Calculated properties

According to GAM, a neutral Fe vacancy (next to 11 Fe and 3 Sn) in Fe5Sn [P-3m1] (36-atom cell, Sn-rich) (remark: doubtful: it includes the strain energy of another functional's geometry) has a defect formation energy of 1.65 eV. According to GGA-PBEsol, a neutral Pt-on-Ge antisite in CaCuPtGe2 [I-4m2] (25-atom cell, from the pure elements) has a defect formation energy of 0.33 eV. At the r²SCAN level, a neutral Pt vacancy (8-fold site) in Ca2Pt3InGa4 [P-4m2] (30-atom cell, from the pure elements) shows a defect formation energy of 1.83 eV. According to r²SCAN, a neutral Sn vacancy (site 1 of 2) in Nb12PtSn3 [Pmmm] (32-atom cell, from the pure elements) has a defect formation energy of 4.67 eV. At the HSE06 level, neutral zirconium on the germanium site in Zr3Ge [P1] (32-atom cell, Zr-rich growth conditions) (remark: doubtful: it includes the strain energy of another functional's geometry) shows a defect formation energy of 1.07 eV. At the AM05 level, the neutral selenium vacancy (site 2 of 5) in Cd8Se7Te [Pm] (supercell size: 32 atoms, reference: pure elements) (remark: doubtful: it includes the strain energy of another functional's geometry) shows a defect formation energy of 2.99 eV. According to LDA, the neutral tellurium vacancy (next to 3 Cu and 1 In) in copper indium telluride [R3m] (supercell size: 28 atoms, reference: pure elements) (remark: doubtful: it includes the strain energy of another functional's geometry) has a defect formation energy of 1.63 eV. At the SevenNet-0 (machine-learned potential) level, a neutral aluminum self-interstitial in Ga6AlPAs6 [R3m] (supercell size: 42 atoms, reference: pure elements) shows a defect formation energy of 1.84 eV.